DFT results

| Crystal | Space group | System | Method | Remark | Result |
|---|---|---|---|---|---|
| wurtzite GaN | P6₃mc, hexagonal | arsenic-on-gallium substitution (As_Ga), neutral | r²SCAN | - | smallest eigenvalue of the on-site force-constant matrix of As 15.8 eV/Å²; intermediate principal value of the onsite force-constant tensor Φ_ii of the arsenic atom 15.8 eV/Å²; largest eigenvalue of the on-site force-constant matrix of As 20.2 eV/Å² |
| OH⁻-mediated W–O bond scission in the WO₃ model cluster WO₂(OH)-OWO₂OH in water | - | 3 further explicit waters, etchant at 1 mol/L, hydrolysis | ωB97M-V/SMD//B3LYP-D4 | this method missed its lab check; the metal has fewer neighbors than in many solids, so may react far more easily than its film; the metal may hold too few waters; ωB97M-V's barriers on metals are below measured ones; forms with a further bridge, which can be much lower, were left out | Gibbs free energy of activation ΔG‡ at 25 °C for the greatest climb from the reactants or any previously reached minimum 50.7 kJ mol⁻¹; log10 of the Eyring rate constant per bond (s⁻¹) at 25 °C and 1 M etchant 3.9 |
| gaseous HfH3 | - | name: hafnium trihydride | B2GP-PLYP-D3(BJ)//ωB97X-D3(BJ) | not checked against measurements | vertical IE 7.74 eV; adiabatic ionization energy 7.31 eV; vertical electron affinity 0.33 eV |
| C | Fd3̄m, cubic | substitutional antimony impurity (Sb_C), charge +1, no free-carrier scattering, 1e20 defects/cm³ | PBEsol (partly with r²SCAN force constants) + T-matrix and Boltzmann transport | the same calculation in r2SCAN missed its lab check on dopants that give free carriers; from a small supercell, whose images affect the defect strongly | κ_lat(200 K) 627 W/mK; κ_lat(400 K) 442 W/mK; κ_lat(600 K) 400 W/mK |
| the aqueous cleavage of the Si-Br bond of Si(SiH3)3-Br (a cluster model of silicon after a halogen's etch) by acid hydrolysis with H3O⁺ | - | 3 further explicit waters, etchant at 1 mol/L, associative path | r²SCAN-D4/SMD//B3LYP-D4 | this method missed its lab check; the change with temperature is unreliable; rough, as its top isn't a saddle; probably too high, as the hydronium must stay beside the bond | log10 of the Eyring rate constant per bond (s⁻¹) at 80 °C and 1 M etchant -1.7; log10 of the Eyring rate constant per bond (s⁻¹) at 160 °C and 1 M etchant -0.9 |
| gaseous Hf(NH2)⁺ | - | singlet, cation of: amidohafnium | ωB97X-D3(BJ) | - | Hirshfeld partial charge on hafnium 0.97 e; Hirshfeld fragment charge of the amide (NH2) ligand 0.03 e |
| clean Mo(110) | - | O atom (in MoO2; bonded to Mo, and to 3 Mo of the surface) of the adsorbed product of the step MoO2Cl* → MoO2* + Cl* (earlier: MoO2Cl2 dissociates at its bond to Cl), coverage 0.89 per nm² | RPBE ΔSCF on r²SCAN+rVV10 geometries | not checked against measurements; the product may have lower forms | O 1s binding energy shift relative to O bonded to Mo in gas-phase MoO₂Cl₂ (work function of the adsorbate-free surface added) -2.89 eV |
| ordered Hf₀.₅Zr₀.₅O₂ | Pc, monoclinic | fluorine-on-oxygen substitution (F_O), polar orthorhombic phase, Hf and Zr in alternate (001) planes, charge 0, spin 1/2, on the O site with 1 Hf and 2 Zr at a mean 2.11 Å, about C1 symmetry, nucleus: Zr with 6 O at 2.11 to 2.39 Å and 1 F at 2.20 Å, with the most spin | r²SCAN on HSE06 geometries | not checked against measurements | ⁹¹Zr quadrupole coupling constant C_Q 23.6 MHz |
| a shorted capacitor of polar (Pca21) Hf0.5Zr0.5O2 (001) between Hf-ended HfN(111) electrodes | - | 8 cation planes thick, ordered alloy, rock-salt HfN strained to fit the film, abrupt single-domain model, polarization counted from cubic fluorite | RPBE on r²SCAN+rVV10 geometries | the same calculation in r2SCAN+rVV10 missed its lab check; the electrode is strained by up to 5.3%; includes any change in the interface's bonding | change in electron Schottky barrier height on polarization reversal (P away from minus toward the electrode) 0.30 eV |
| the reaction CH4* → CH3* + H* on Al-terminated Al3Ti(110) | - | - | harmonic transition-state theory on optB88-vdW//rev-vdW-DF2 | the same calculation in rev-vdW-DF2 missed its lab check on barriers | log10 of the rate constant of the forward reaction in s⁻¹ at 200 °C -5.7; log10 of the rate constant of the forward reaction in s⁻¹ at 300 °C -2.8; log10 of the rate constant of the forward reaction in s⁻¹ at 400 °C -0.8; log10 of the reverse rate constant in s⁻¹ at 300 °C, per site at unit coverages 2.3; log10 of the reaction probability per gas-surface collision at 300 °C -14.1 |
| Ni | Fm3̄m, cubic | He at a vacancy trap site, ferromagnetic, He next to 12 Ni | RPBE | not checked against measurements | vacancy trapping energy of interstitial helium neglecting zero-point energy (positive when trapping is favorable) 2.72 eV; binding energy E_b between the vacancy and the He interstitial (zero-point vibrations included, positive if binding is favourable) 2.72 eV |
| N on O's site in amorphous In-Ga-Zn oxide (In:Ga:Zn = 2:2:1) | - | at an O site originally bonded to In at 2.12 Å, Zn at 2.13 Å, In at 2.19 Å, In at 2.25 Å | HISS | a learned potential made the glass; not checked against measurements, and a related check on crystals missed; a single hole may be bound too weakly; one site in one model | effective U parameter (correlation energy) -0.34 eV |
| a shorted capacitor of polar (Pca21) Hf0.5Zr0.5O2 (001) between Ti-ended TiN(111) electrodes | - | 8 cation planes thick, ordered alloy, rock-salt TiN strained to fit the film, abrupt single-domain model, polarization counted from cubic fluorite, with 1/2 O added for each outermost cation at its top interface, polarized away from the top interface, planes counted from the interface that the polarization points away from | r²SCAN+rVV10 | not checked against measurements; the film became distorted at an interface | mean cation Bader charge q_Bader in cation plane 7 2.53 e; mean cation Bader charge q_Bader in cation plane 8 1.96 e |
| amorphous In-Ga-Zn-O (In:Ga:Zn = 4:1:1) | - | O atom (neighbours Ga at 1.82 Å (which has 4 O), In at 2.06 Å (4 O), In at 2.08 Å (6 O)), defect-free, quenched sample 2, 1 eV broadening, energy scale calibrated to ZnO's measured peak | r²SCAN with half a core hole | such values missed their lab check; a learned potential made the glass | O K-edge absorption onset at a cross section of 0.25 Mb 532.16 eV; O K-edge XAS intensity-weighted average energy (IWAE, 528–548 eV) 538.89 eV; O K-edge XAS peak position (1st of 3 peaks) 536.4 eV; energy position of oxygen K-edge XANES peak 2 of 3 538.2 eV; O K-edge XAS peak energy E_peak (3rd of 3) 544.5 eV |
| aqueous-phase Si–N bond breaking by H₃PO₄ in silicon nitride modeled by the Si(NHSiH₃)₂(OH)-NHSiH₃ cluster | - | 3 further explicit waters, etchant at 1 mol/L, associative path | B3LYP-D4/C-PCM | this method missed its lab check; the vibrations don't confirm a saddle; ωB97M-V's Si-N barriers are far below those from measured etch rates | ΔG(lower → upper point) at T = 25 °C using the barrier-determining pair from ωB97M-V 43.9 kJ mol⁻¹ |
| Cu₂O(100) with a bridging OH density of 5.6 nm⁻², as a model of the native oxide on Cu | - | (cyclopentadienyl)trimethoxohafnium adsorbed, 1.43 nm² cell | optB88-vdW//r²SCAN+rVV10 | not checked against measurements | energy change on adsorption of the intact molecule (negative if bound) -1.23 eV |
| WO(OH)Cl₂_ads → WO₂Cl₂_ads + H_ads on silicon-terminated tetragonal WSi₂(112) | - | - | optB88-vdW//rev-vdW-DF2 | the same calculation in rev-vdW-DF2 missed its lab check; the surface itself rearranges | activation energy (E_a) relative to the adsorbed reactant state 0.74 eV |
| metathesis reaction IrF₆(g) + SiH₃N(CH₃)₂(g) → Ir(N(CH₃)₂)F₅(g) + SiH₃F(g) | - | - | ωB97M-V//ωB97X-D3(BJ) | not checked against measurements; strong spin-orbit coupling is left out | quartet-path enthalpy barrier at 298 K measured from the separated reactants -68.2 kJ mol⁻¹ |
| gas-phase dissociative ionization e⁻ + Si(nPr)Cl2 → SiCl2⁺ + nPr + 2 e⁻ | - | - | r²SCAN-D4//ωB97X-D3(BJ) | not checked against measurements | thermochemical threshold E_th(0 K) 11.32 eV |
| hydroxylated monoclinic ZrO₂(1̄11) facet bearing 4.5 bridging OH groups per square nanometer | - | reaction O-H* + MoO2Cl2 → O-MoO2Cl* + HCl at a full inhibitor layer of aniline (bound by aniline + OH* → C6H6N* + H2O; 2.3 per nm²), 1.33 nm² cell | optB88-vdW//r²SCAN+rVV10 | not checked against measurements; the separated products may be too high | ΔE, separated reactants → separated products -0.30 eV |
| amorphous Ga-Zn-O with Ga:Zn = 5:1 | - | Ga atom (bonded to 4 O; to 5 O without the defect; 3.69 Å from the defect) at an O vacancy holding one H (charge -1; as H on metal; the missing O was bonded to 2 Ga and 2 Zn; nearest metals Ga at 1.4 Å, Ga at 1.7 Å, Ga at 2.1 Å, Ga at 3.0 Å and Ga at 3.6 Å) | r²SCAN | such values missed their lab check; a learned potential made the glass; metals trap two of the electrons, and in HSE06 such forms are almost never as stable as charge +1 | nuclear quadrupole coupling constant C_Q of ⁷¹Ga -18.4 MHz; η_Q 0.74 |
| isolated neutral Si–Co atom pair | - | lowest electronic state found, spin-unrestricted | scalar-relativistic r²SCAN | - | ⟨S²⟩ value at R = 0.2 Å 0.77; ⟨S²⟩ value at R = 0.25 Å 0.76; ⟨S²⟩ value at R = 0.3 Å 0.76; ⟨S²⟩ value at R = 0.35 Å 0.76; ⟨S²⟩ value at R = 0.4 Å 0.75; ⟨S²⟩ value at R = 0.45 Å 3.75 |
| gas-phase abstraction reaction of RhCl₃ with SiCl₃ to give RhCl₂ and SiCl₄ | - | - | PBE0-D3(BJ)//ωB97X-D3(BJ) | the same calculation in ωB97M-V missed its lab check on transition metals' reaction enthalpies; a ground state's spin is unsure | enthalpy of reaction at 298 K -252.8 kJ mol⁻¹ |
| reaction AlH2(Cp)* → AlH2* + (Cp)* on Al/Sc-terminated Al3Sc(111) | - | - | rev-vdW-DF2 | this method missed its lab check | activation energy (E_a) relative to the adsorbed reactant state 0.12 eV; transition-state energy relative to the gas-phase reactant -1.63 eV |
| bare Ru(0001) | - | O atom (in C3NiO3; bonded to C; O-C 1.17 Å; one of 2 alike) of the adsorbed product of the step Ni(CO)4 → Ni(CO)3* + CO*, coverage 0.99 per nm² | RPBE ΔSCF on r²SCAN+rVV10 geometries | not checked against measurements; the product may have lower forms | O 1s binding energy shift relative to O bonded to C in gas-phase Ni(CO)₄ (work function of the adsorbate-free surface added) -3.96 eV |
| AlN (wurtzite), Sc content 27.1% of cation sites | - | (0001) film at 0% biaxial strain, one quasi-random Al35Sc13N48 cell | r²SCAN+rVV10 | - | cell volume per cation 22.60 Å3; ratio of lattice constants c/a 1.551; mean internal coordinate u 0.3911; half the trace of the in-plane stress tensor (tensile positive) 0.0 GPa |
| gas-phase dissociative ionization e⁻ + SiMe3(NH2) → SiMe2(NH2)⁺ + CH3 + 2 e⁻ | - | - | CCSD(T)//ωB97X-D3(BJ) | not checked against measurements | thermochemical threshold E_th(0 K) 9.60 eV |
| amorphous In-Zn oxide (In:Zn = 1:3) | - | Zn atom (neighbours O at 1.96, 1.96, 2.14, 2.25 and 2.45 Å; H at 2.00 Å; nearest metal Zn at 2.74 Å; 2.0 Å from the defect) at interstitial H (charge 0; as H on metal; nearest metals Zn at 1.7 Å, Zn at 2.0 Å, Zn at 2.2 Å, Zn at 2.7 Å and Zn at 2.8 Å) | LAK on r²SCAN geometries | a learned potential made the glass; the structure isn't a minimum in HSE06; this form is never the stable one in HSE06 | l = 0 component of the spin population in the atom's PAW augmentation sphere -0.006 electrons; p-orbital spin population in the atom's PAW sphere -0.001 electrons; n_d↑ − n_d↓ in the atom's PAW sphere 0.015 electrons |
| S-for-Si substitution at the (211) twin boundary in C11b MoSi₂ | - | substituting for Si 2.0 Å from the boundary plane, one solute atom per 0.85 nm² | r²SCAN | not checked against measurements | segregation energy from substitutional solution in the MoSi₂ bulk (negative when the solute is bound) -0.14 eV |
| amorphous Al₂O₃ film surface carrying 7.2 fluorine atoms per nm² | - | reaction AlCl2* + F* + SiCl4(g) → AlCl3* + SiFCl3(g) at a top Al atom (originally bonded to 2 O and 2 F), 1.11 nm² cell | HSE06-D3(BJ)//r²SCAN+rVV10 | not checked against measurements; a state may be metastable; one patch of a glass that a learned potential made; the surface is metastable, as it has a lower form | reaction energy ΔE for taking up the ligand 0.68 eV |
| 4-layer stack of InSe in AbbA BccB CbbC BaaB stacking | - | sites lettered from the bottom, anions in capitals | r²SCAN+rVV10 | not checked against measurements | V_2 − V_1 (mean electrostatic potential at each layer's atoms, layers numbered from the bottom) 11.7 mV; areal density of electrons transferred upward from layer 1 to layer 2 0.22 ×10¹² cm⁻²; V_3 − V_2 (mean electrostatic potential at each layer's atoms, layers numbered from the bottom) 1.2 mV; areal density of electrons transferred upward from layer 2 to layer 3 -0.04 ×10¹² cm⁻²; V_4 − V_3 (mean electrostatic potential at each layer's atoms, layers numbered from the bottom) -15.0 mV; areal density of electrons transferred upward from layer 3 to layer 4 0.42 ×10¹² cm⁻² |
| monoclinic HfO₂ | P2₁/c, monoclinic | hydrogen-hydrogen pair (Hᵢ–Hᵢ), net spin 1 μB at charge +1 and 0 μB at charge 0, in a metastable form at charge +1 | HSE | one charge is never the lowest (negative U); one vibration describes it poorly; such values missed their lab check | 1D effective phonon energy ħΩ, charge +1, +1/0 CCD 91 meV; Huang–Rhys factor in charge state 0, starting from the geometry of charge state +1 49; 1D effective phonon energy ħΩ, charge 0, +1/0 CCD 91 meV |